Simulation summary

Ti2Pd3 [C2/m], Ag substituting for Ti, 1 in 12 by DFT (r2SCAN) -> DOS within ~0.4 eV of EF 0.697 states/eV per atom
CInYb3 [Pm-3m], Si atom occupying a C lattice site, 1/7 substitution by DFT (r2SCAN) -> DOS within ~0.4 eV of EF 5.566 states/eV per atom